platinum (Pt) was studied in WC+SOC, where its density of states within about 0.2 eV of the Fermi level equals 1.604 states/eV per atom and its mean Fermi velocity equals 4.004 10⁵ m/s.
Cu3NbSe3S in R3m was studied in DFT-PBE, where its volume equals 23 Å³ per atom.